Computed values

| crystal | space group | system | functional | result |
|---|---|---|---|---|
| Ga23Ge2As12P11 | P3m1, #156 | ISPIN = 1 | DFT-HSE06 | density ρ 4.74 g/cc |
| Na4CuAgAs2 | C2/m | - | r2SCAN+rVV10 | net magnetic moment μ 0.00 μ_B/atom |
| Li3Ag5Cd8In8S24 | P2 | neutral Ag vacancy, Ag-rich | DFT-r2SCAN | ΔEf 1.30 eV |
| ZnCN2 | I-4m2 | - | DFT-HSE06 | calculated direct gap Eg^dir 4.91 eV; density ρ 3.29 g/cc; energy above the convex hull of competing phases 5 meV per atom |
| Zr2SiAs3 | P-4m2, #115 | - | r2SCAN+rVV10 | V/N 18.4 Å3/atom |
| AuPd2Y5 | I4/mcm, #140 | - | DFT-r2SCAN | shear modulus G 11 GPa; E-modulus 31 GPa |
| Cu31YCa15SrO64 | P1, #1 | - | r2SCAN+U | V/N 11.1 Å3/atom |
| Li2NH3Te | P2_1/c, #14 | - | vdW-DF3-opt2 | calculated bandgap 2.46 eV |